Simulation summary

GGA-PBEsol predicts that germanium oxide (GeO<sub>2</sub>) (space group P4<sub>3</sub>2<sub>1</sub>2, No. 96) has a ρ of 3.898 g/cm^3, a mean nearest-neighbour distance of 1.753 Å, a lattice parameter a of 4.981 Å, a unit-cell edge length c of 7.185 Å and an average Ge-site bond length (4 nearest neighbors) of 1.754 Å. As measured, it has a = 4.99, c = 7.06 Å (α-cristobalite type). As measured, GeO2 (amorphous) has a density of 3600 kg/m³.
GGA-PBEsol gives Mo<sub>6</sub>PbS<sub>8</sub> Chevrel phase a formation energy per atom of -0.77 eV atom⁻¹.